DFT results

Within RS-DDH, NaNbF6 (No. 225) is found to have a theoretical smallest direct gap of 11.24 eV.

K2SrSnS4 (No. 121) (ε_biax = -4.5% in the (001) plane) was studied in HSE06, where its theoretical smallest direct gap equals 3.479 eV.